{"compound": "amorphous Si3N4 with 4.3 NH2 and 4.3 NH per nm²", "system": "bis(ethylcyclopentadienyl)ruthenium adsorbed on a full inhibitor layer of methanesulfonic acid (bound by MeSO3H + NH2* → CH3SO3* + NH3; 3.4 per nm²), less one molecule per cell,, 1.16 nm² cell, gas at 10 Pa", "method": "transition-state theory on r2SCAN+rVV10", "remark": "not checked against measurements; one patch of a glass that a learned potential made; the slab has a lower form; with estimated vibrations", "log10 of the equilibrium fractional coverage by the intact molecule at 250 °C, ignoring reactions": -6.7}
{"compound": "the reaction Ru(CH2CHCHCH)* → Ru* + CH2CHCHCH* on Ru(10-15)", "method": "rev-vdW-DF2", "remark": "this method puts whole depositions too far uphill", "reaction energy E_rxn, non-interacting separate adsorbates [eV]": 0.41}
{"compound": "a-In-Ga-O (cation ratio In:Ga = 1:2)", "system": "O atom (bonded to 2 In and 2 Ga; to 1 In and 2 Ga without the defect; 2.93 Å from the defect) at an O vacancy (charge +2; the missing O was bonded to 1 In and 2 Ga; nearest metals Ga at 1.8 Å, Ga at 2.2 Å, In at 2.7 Å, Ga at 3.5 Å and Ga at 3.5 Å)", "method": "r2SCAN", "remark": "such values missed their lab check; a learned potential made the glass; includes a lasting rearrangement of the glass", "¹⁷O quadrupole coupling constant (C_Q) [MHz]": 3.27, "EFG asymmetry parameter η": 0.75}
{"compound": "the reaction CH* → C* + H* on Al/Ir-terminated IrAl(110)", "method": "rev-vdW-DF2", "remark": "not checked against measurements", "reaction energy E_rxn, non-interacting separate adsorbates [eV]": 0.35}